Within PBE, NiRuSi₂ (space group Pmn2₁, #31) is found to have a density of 6.869 g/cm³, a mean distance to the nearest neighbour of 2.355 Å, a lattice constant a of 3.053 Å, a lattice constant b of 5.468 Å, a lattice constant c of 6.253 Å and a mean distance from the Si site to its 8 nearest neighbours of 2.473 Å. Within PBE, cubic LN is found to have a density of 3.974 g/cm³, a mean distance to the nearest neighbour of 2.140 Å, a lattice constant a of 3.953 Å and a shortest distance from Nb to another atom of 1.977 Å. In the lab, LiNbO3 (R3c) shows a density of 4.64 g/cm³ (298 K). Within PBEsol, Zr₂HfS₆ (space group P3̄m1, #164) is found to have a density of 5.566 g/cm³, a mean distance to the nearest neighbour of 2.531 Å, a lattice constant a of 4.691 Å, a lattice constant c of 8.661 Å and a mean distance from the S site to its 4 nearest neighbours of 2.682 Å. Ba2TiHfO6 (space group Fm-3m) was studied in PBEsol, where its density equals 7.372 g/cm³, its mean distance to the nearest neighbour equals 2.173 Å, its lattice constant a equals 8.133 Å and its mean distance from the Hf site to its 6 nearest neighbours equals 2.081 Å. aluminum antimonide (AlSb) (space group P6₃/mmc, #194) was studied in PBEsol, where its density equals 5.357 g/cm³, its mean distance to the nearest neighbour equals 2.847 Å, its lattice constant a equals 4.086 Å, its lattice constant c equals 6.377 Å and its shortest distance from Al to another atom equals 2.847 Å. When AlSb (zincblende, F-43m) is measured, the density is 4.2 g/cm³. Within PBE, Hf₅P₅O₂ (space group C2/m, #12) is found to have a density of 8.936 g/cm³, a mean distance to the nearest neighbour of 2.359 Å, a lattice constant a of 11.56 Å, a lattice constant b of 3.540 Å, a lattice constant c of 10.23 Å and a β of the conventional cell of 106.6 °. Within rev-vdW-DF2, MoTaTe₄ (space group P6̄m2, #187) is found to have a density of 8.357 g/cm³, a mean distance to the nearest neighbour of 2.768 Å, a lattice constant a of 3.606 Å, a lattice constant c of 13.89 Å and a mean distance from the Ta site to its 6 nearest neighbours of 2.791 Å. L12 Ni₃Mn (-1.5% (001) biaxial strain) was studied in PBE, where its density equals 8.581 g/cm³, its mean distance to the nearest neighbour equals 2.484 Å, its shortest distance from Ni to its first shell of neighbours equals 2.484 Å, its longest distance from Ni to its first shell of neighbours equals 2.523 Å and its strain normal to the (001) plane equals 1.606 %. Within PBEsol, rocksalt cuprous chloride is found to have a density of 5.246 g/cm³, a mean distance to the nearest neighbour of 2.502 Å, a lattice constant a of 5.005 Å and a mean distance from the Cu site to its 6 nearest neighbours of 2.502 Å. Experiment gives CuCl (nantokite, F-43m) a density of 4.14 g/cm³ (measured specific gravity). LiInS (space group P4/mmm, #123) was studied in PBEsol, where its density equals 4.027 g/cm³, its mean distance to the nearest neighbour equals 2.513 Å, its lattice constant a equals 3.494 Å, its lattice constant c equals 5.197 Å and its mean distance from the S site to its 6 nearest neighbours equals 2.513 Å. Within PBEsol, Zr₂PbBaO₆ (space group P4/mmm, #123) is found to have a density of 7.179 g/cm³, a mean distance to the nearest neighbour of 2.249 Å, a lattice constant a of 4.162 Å, a lattice constant c of 8.319 Å and a mean distance from the Zr site to its 6 nearest neighbours of 2.081 Å. Cu2O (space group Pn-3m) (+4.5% biaxial strain in the (001) plane) was studied in PBE, where its density equals 5.895 g/cm³, its mean distance to the nearest neighbour equals 1.877 Å, its shortest distance from Cu to its first shell of neighbours equals 1.877 Å, its longest distance from Cu to its first shell of neighbours equals 1.877 Å and its strain normal to the (001) plane equals -7.701 %. In the lab, unstrained Cu2O (Cu2O type, Pn-3m) shows a density of 6.1 g/cm³ (293 K, X-ray density).